{"formula": "Cu2Sb-type AlGeMn", "case": "-1% uniaxial strain along [001]", "xc": "PBEsol", "mean strain normal to the load axis [%]": 0.265}
{"formula": "Hf2Zr4CB5", "sg": "P3m1", "case": "-2% uniaxial strain along [0001]", "xc": "PBEsol", "mean strain normal to the load axis [%]": 0.687}